Formula, Theory, Remark, Result
Ca (001)/ScB2 (10−11) interface, r2SCAN+rVV10, -, ideal work of separation (W_sep) 1.73 J/m^2; work of adhesion (capped at twice the metal surface energy) 1.10 J/m^2; contact angle 0 deg; separation between the metal and substrate slabs 2.20 Å
cubic LiZn (111)/cubic ZnS (110) junction, r2SCAN+rVV10, this method failed a lab check: work of separation, separation work 0.95 J/m^2
Cmce Ga(111) on R3m InSe(0001), r2SCAN+rVV10, this method failed a lab check: work of separation, separation work 0.34 J/m^2
Pb(111) on CoSi2(111) (fluorite structure), r2SCAN+rVV10, -, ideal work of separation (W_sep) 1.67 J/m^2; work of adhesion (capped at twice the metal surface energy) 0.93 J/m^2; contact angle 0 deg; separation between the metal and substrate slabs 2.67 Å
tetragonal TiAl3 (101)/cubic Co2MnSi (211) junction, r2SCAN+rVV10, -, separation work 4.02 J/m^2; smallest cross-interface atomic separation 2.25 Å; contact potential difference Φ(TiAl3) − Φ(Co2MnSi) 0.13 eV
cubic ZrC (100)/cubic ScPtSb (110) junction, r2SCAN+rVV10, this method failed a lab check: work of separation, separation work 1.52 J/m^2
RuAl (110)/OsB2 (110) interface, r2SCAN+rVV10, this method failed its lab check, ideal work of separation (W_sep) 4.11 J/m^2; work of adhesion (capped at twice the metal surface energy) 4.11 J/m^2; contact angle 59 deg
Li (110)/4H-structured SiC (11−20) interface, r2SCAN+rVV10, this method failed its lab check, ideal work of separation (W_sep) 2.22 J/m^2; work of adhesion (capped at twice the metal surface energy) 1.10 J/m^2; contact angle 0 deg
Im-3m Ir3Ge7(100) on P63/mmc C(0001), r2SCAN+rVV10, -, separation work 0.32 J/m^2; smallest cross-interface atomic separation 2.33 Å; contact potential difference Φ(Ir3Ge7) − Φ(C) 0.33 eV
R-3m Bi3Se4(0001) on R-3c Ga2O3(0001), r2SCAN+rVV10, this method failed a lab check: work of separation, separation work 0.40 J/m^2
orthorhombic ZrGe2 (010)/tetragonal SnF4 (001) junction, r2SCAN+rVV10, this method failed a lab check: work of separation, separation work 2.24 J/m^2
monoclinic TaS3 (10-2)/orthorhombic RuB2 (110) junction, r2SCAN+rVV10, -, separation work 0.97 J/m^2; smallest cross-interface atomic separation 1.88 Å; contact potential difference Φ(TaS3) − Φ(RuB2) -0.58 eV
Sb(0001) on Pd2Si(10−11) (Fe2P structure), r2SCAN+rVV10, -, ideal work of separation (W_sep) 1.18 J/m^2; work of adhesion (capped at twice the metal surface energy) 0.60 J/m^2; contact angle 0 deg; separation between the metal and substrate slabs 1.65 Å
Heusler Co2MnSn (100)/pyrite-type CuS2 (100) junction, r2SCAN+rVV10, -, separation work 3.10 J/m^2; smallest cross-interface atomic separation 2.13 Å; contact potential difference Φ(Co2MnSn) − Φ(CuS2) -0.98 eV
stannite Cu2CdGeTe4 (110)/β-KBiS2 (10-14) junction, r2SCAN+rVV10, -, separation work 0.40 J/m^2; smallest cross-interface atomic separation 2.20 Å; dipole-induced potential shift at the interface 1.30 eV
P63mc AlN(11-20) on Fm-3m Na2Se(111), r2SCAN+rVV10, -, separation work 0.45 J/m^2; smallest cross-interface atomic separation 2.34 Å; dipole-induced potential shift at the interface 1.35 eV